Compound & Case & Method & Remark & Zr 3d5/2 core-level binding energy (CLBE, from the surface's pre-adsorption vacuum level, aligned to one measured peak) [eV] \\
\hline
pristine monoclinic ZrO2(-111) & surface Zr atom (bonded to 6 O, and to O of the adsorbate; 1.4 Å below the adsorbate-free surface's top heavy atom) beside reacted SiMe3(OMe) (split into C3H9Si (on O) and CH3O (on Zr)), coverage 0.75 × 10¹⁴ cm⁻² & r2SCAN ΔSCF on r2SCAN+rVV10 geometries & its lab check passed, but had no case like this; its calibration, in a metal, may not carry over; other products may be lower; less sure for a transition metal in a compound & 186.75 \\
hydroxylated anatase TiO2(001), with 4.7 terminal OH per nm² & Zr atom (in C8H26N4Zr; bonded to 4 N, and to 2 O of the surface) of reacted Zr(NMe2)4 (turned into C8H26N4Zr (with H2 from the slab, on O)), coverage 0.78 per nm² & PBEsol ΔSCF on r2SCAN+rVV10 geometries & its lab check passed, but had no case like this; the real surface's full reconstruction is left out; its calibration, in a metal, may not carry over; other products may be lower; less sure for a transition metal in a compound & 186.20 \\